periclase (magnesia), uniaxial strain ∥ [001]: -1.6% | PBE+D3 | reciprocal of the direction-averaged inverse hole effective mass: 0.873 m0
cubic perovskite HgCsF3 (space group Pm-3m), under 10 GPa pressure | PBE (remark: doubtful) | reciprocal of the direction-averaged inverse hole effective mass: 0.842 m0
MgHgS2 (space group P-4m2), -1% uniaxial strain along [001] | RPBE+SOC | reciprocal of the direction-averaged inverse hole effective mass: 0.408 m0
rock-salt SrS (space group Fm-3m), +4.5% shear strain between [001] and [110] | PBE | reciprocal of the direction-averaged inverse hole effective mass: 0.557 m0 | total energy per atom referenced to zero strain: 4.751 meV per atom | τ: 1.208 GPa
3C-SiC (space group F-43m), +0.5% biaxial strain in the (001) plane | PBEsol | reciprocal of the direction-averaged inverse hole effective mass: 0.486 m0 | total energy per atom referenced to zero strain: 0.527 meV per atom | average of the two in-plane principal stresses (tension taken as positive): 2.113 GPa; vs experimental value: unstrained SiC (3C, F-43m): hole mass 0.45 m_e
CsLi3F4 (space group Pm-3m) | PBE (remark: doubtful) | reciprocal of the direction-averaged inverse hole effective mass: 0.961 m0
cubic zinc telluride | LDA | reciprocal of the direction-averaged inverse hole effective mass: 0.184 m0; vs experimental value: hole mass 0.65 m_e (zincblende, 300 K)
HfSiC2 (space group P3m1) | LDA (VWN) | reciprocal of the direction-averaged inverse hole effective mass: 0.864 m0
NaNbS2 (space group P63/mmc), -1.5% uniaxial strain along [0001] | r²SCAN | reciprocal of the direction-averaged inverse hole effective mass: 0.596 m0
lithium platinum oxide (Li8PtO6) (space group R-3) | GLLB-SC | reciprocal of the direction-averaged inverse hole effective mass: 3.139 m0
perovskite caesium calcium fluoride | PBEsol (remark: doubtful) | reciprocal of the direction-averaged inverse hole effective mass: 3.387 m0
mercury aluminum telluride (HgAl2Te4) (space group I-4) | PBE | reciprocal of the direction-averaged inverse hole effective mass: 0.256 m0
magnesium zinc oxide (MgZnO2) (space group P-6m2), -3% biaxial (0001) strain at constant perpendicular cell length | r2SCAN+D3(BJ) | reciprocal of the direction-averaged inverse hole effective mass: 1.000 m0
barium strontium magnesium antimonide (BaSrMg4Sb4) (space group C2/m) | PBEsol | reciprocal of the direction-averaged inverse hole effective mass: 0.220 m0 | G_Hill: 26.16 GPa | Young's modulus (Voigt–Reuss–Hill average): 64.48 GPa | highest phonon frequency at q = 0 for the cell used in the calculation: 266.9 cm^-1 | mixing enthalpy with respect to P-3m1 BaMg2Sb2 and P-3m1 SrMg2Sb2: 3.446 meV per atom | Poisson's ratio from the Hill-averaged bulk and shear moduli: 0.232
ilmenite-type magnesium metastannate | PBEsol | reciprocal of the direction-averaged inverse hole effective mass: 1.813 m0 | G_Hill: 78.68 GPa | Young's modulus (Voigt–Reuss–Hill average): 201.4 GPa | elastic stiffness coefficient c11: 289.0 GPa | elastic stiffness coefficient c12: 124.2 GPa
w-BN (space group P63mc) | mBJ | reciprocal of the direction-averaged inverse hole effective mass: 0.713 m0